Simulation summary

When LaSi$_2$ (lanthanum disilicide) [P6$_3$mc, #186] is calculated with HISS+SOC, the computed band gap E$_g$ is 0.00 eV. In experiments on LaSi2 (C_c), the band gap is 0 eV (a metal, no gap). When Zr$_3$S$_4$Se$_2$ [P3m1, #156] is calculated with rev-vdW-DF2, the computed band gap E$_g$ is 0.53 eV.